Q: What does DFT-r2SCAN give for Fe4PtPd3 [Pmma, No. 51]?
A: The unit-cell parameter a is 8.773 Å, the cell parameter along the b axis is 5.434 Å and the lattice parameter c is 4.618 Å.

Task: estimate the DFT-PBEsol result for MgCd2Ga [Cmcm] (remark: doubtful).
Answer: average nearest-neighbour interatomic distance 2.900 Å and lattice parameter c 9.205 Å